Simulation summary

RPBE//rev-vdW-DF2 gives the Langmuir–Hinshelwood reaction of TaNBr₂* with H* yielding TaNBr* and HBr* on N-terminated epsilon-TaN(10-11) (remark: only an estimate, as no saddle converged; the top lies below the separated reactants or products) an E_act vs. separately adsorbed reactants of 2.23 eV.

LAK on r2SCAN geometries predicts that an In atom (neighbours O at 2.12, 2.16, 2.17 and 2.26 Å; nearest metal In at 3.16 Å; 1.87 Å from the defect) with the most spin in its sphere at an O vacancy (charge +1; the missing O was bonded to 2 In and 1 Ga; nearest metals In at 1.9 Å, Ga at 2.2 Å, In at 2.2 Å, Zn at 3.8 Å and In at 3.9 Å) in a-InGaZnO (In:Ga:Zn = 2:1:1) (remark: a learned potential made the glass; this form is never the stable one in HSE06) has a local s spin magnetization inside the PAW sphere of 0.124 electrons, a p component of the local spin magnetization in the PAW sphere of 0.106 electrons and an on-site d spin population (PAW sphere) of -0.003 electrons.

rev-vdW-DF2 predicts that the reaction C2H2* → CHC* + H* on Al/Ni-terminated NiAl(110) precovered with 3.2 I per nm² (0.94 nm² cell) (remark: the barrier may be too high, as the path starts above the reactants' lowest state) has a carbon-hydrogen distance in the activated complex (bond being broken) of 1.56 Å, a magnitude of the imaginary vibrational wavenumber at the saddle point, slab kept rigid of 794 1/cm, a Q_ads^TS (Bader, net) of -1.56 e and a zero-point vibrational energy correction to the forward reaction barrier of -0.16 eV.

ωB97M-V without VV10//ωB97X-D3(BJ) predicts that gaseous MnCpF (name: (cyclopentadienyl)fluoromanganese) (remark: not checked against measurements) has a static isotropic electronic polarizability α_iso of 11.3 Å^3.

LAK on r2SCAN geometries predicts that an O atom (bonded to 2 In and 1 Zn; 2.88 Å from the defect) at interstitial H (charge -1; as H on metal; nearest metals Ga at 1.7 Å, In at 2.0 Å, In at 2.7 Å, Ga at 3.1 Å and Ga at 3.1 Å) in non-crystalline InGaZnO₄ formed by cooling at 270 kelvin per picosecond (remark: such values missed their lab check; a learned potential made the glass; usually not the lowest form at this charge) has a ¹⁷O C_Q of 5.19 MHz.

r2SCAN + Landauer transport gives the C54 TiSi2(001) / 7 atomic planes of N-terminated rock-salt TiN(111) / hcp Ru(0001) junction (layers given bottom to top with 3, 7 and 9 surface cells, strained no more than 2.7%, close-packed directions each rotated from the preceding crystal's by 18° then 19°, cell chosen with a < b < c) (remark: this method missed its lab check on sharp joins of pure metals; an idealized interface) a Sharvin-corrected specific resistance of 3.23 fΩ m², a mean electron reflectivity (incidence from the lower TiSi₂) of 58.5 %, a mean reflection coefficient for electrons arriving from the top Ru layer of 86.8 % and a G/A (Landauer) of 0.2248 ×10¹⁵ S/m².

r2SCAN+rVV10 predicts that polar orthorhombic (Pca21) Hf0.5Zr0.5O2 with Pb on 6.25% of the cation sites and compensating vacancies on 3.12% of the O sites (stress-free, one quasi-random Hf15Zr15Pb2O62 cell, single domain, axis 1 the long one and 3 along the polarization as counted from fluorite) (remark: not checked against measurements) has a piezoelectric stress coefficient e33 of -1.36 C/m2, a piezoelectric stress coefficient e31 of -1.61 C/m2, a piezoelectric stress coefficient e32 of -1.79 C/m2, a piezoelectric stress coefficient e15 of -0.23 C/m2 and a piezoelectric stress coefficient e24 of 0.61 C/m2.

r2SCAN+rVV10 predicts that Si(OEt)4 adsorbed on Si(111), with one CH3 on each top Si atom (undissociated, 0.87 molecules/nm²) (remark: not checked against measurements) has an E_ads (negative for stable adsorption) of -0.60 eV.